Nb on Zr's site in free-standing monolayer ZrNCl (β)
functional: dielectric-dependent range-separated hybrid r²SCAN
most stable charge with Fermi level in mid gap: 1 e
highest stable charge: 1 e
lowest stable charge: 0.00 e

amorphous InGaZnO4 (a-InGaZnO4), In atom (bonded to 5 O; 3.20 Å from the defect) at an O vacancy holding two H (charge 0; as two H on metals; the missing O was bonded to 1 Ga and 3 Zn; nearest metals Zn at 1.7 Å, Zn at 1.9 Å, Zn at 2.5 Å, Ga at 3.1 Å and In at 3.4 Å)
functional: r2SCAN
remark: such values missed their lab check, which had only other elements; a learned potential made the glass
quadrupole coupling C_Q of ¹¹⁵In: -90 MHz
field-gradient asymmetry η: 0.87

amorphous Si3N4 film surface with NH2 and NH site densities of 4.3 and 4.3 nm⁻², respectively, reaction [C4H8O]* + Mo(PhEt)2 → [C4H8O]Mo(PhEt)* + PhEt (Mo(PhEt)2 = bis(ethylbenzene)molybdenum) at a full inhibitor layer of butanal (bound by butanal → C4H8O*; 0.9 per nm²), simulation cell cross-section 1.16 nm²
functional: optB88-vdW//r²SCAN+rVV10
remark: not checked against measurements; crowded by its periodic images; from a constrained structure, not a true saddle; its edge-sharing tetrahedra may be unusually reactive; one patch of a glass that a learned potential made; the slab has a lower form
activation barrier (from the adsorbed state): 2.06 eV

W(110) whose terrace holds 0.9 Cl atoms per nm², etch step *WOCl + *Cl → WOCl2(g) (the W is an adatom, and takes Cl from the terrace), 1.13 nm^2 surface supercell
functional: r²SCAN+rVV10
Bader charge of the reacting Cl atom at the transition state: -0.59 e

NiCl2(10-14), reaction Ni(hfac)2* → Ni vacancy + Ni(hfac)2(g) at a top Ni atom (originally bonded to 5 Cl), 1.44 nm² cell
functional: rev-vdW-DF2//r²SCAN+rVV10
remark: not checked against measurements; a structure isn't fully relaxed; another spin state is close in energy; crowded by its periodic images
desorption energy of the etch product: 0.84 eV

gaseous NbO(NH2), name: amidooxoniobium
functional: ωB97M-V//ωB97X-D3(BJ)
remark: a ground state's spin is unsure
Nb 4d share of the extra electron's orbital in the relaxed anion: 51 %
Nb 5s share of the extra electron's orbital in the relaxed anion: 26 %
O 2p share of the extra electron's orbital in the relaxed anion: 5 %
share of the extra electron's orbital in the relaxed anion that lies outside the free atoms' occupied shells: 15 %
root-mean-square radius of the extra electron's orbital in the relaxed anion: 1.9 Å

Si [Fd-3m, no. 227], ordered alloy formed by replacing 1 out of every 32 Si atoms with As, Si31As (I-43m), uncharged cell, pure shear stress on (111) along [11-2], other stresses zero
functional: r2SCAN
strain normal to the plane (at 42% shear strain): -1.7 %
strain normal to the plane (at 45.5% shear strain): -2.2 %

elementary step CHOH* + * → COH* + H* on Co(0001)
functional: RPBE//rev-vdW-DF2
remark: no saddle was found on the path
energy of the proposed path's top above the adsorbed reactant: 0.16 eV